Simulation summary

selenium (Pm$\bar{3}$m) by r2SCAN → density of states N(E) averaged over approximately E$_F$ ± 0.2 eV 0.466 states/eV per atom, mean carrier speed at the Fermi energy 16.55 10⁵ m/s
TaVCSi (R3m), at p = 5 GPa by PBEsol → density of states N(E) averaged over approximately E$_F$ ± 0.2 eV 0.894 states/eV per atom, mean carrier speed at the Fermi energy 3.496 10⁵ m/s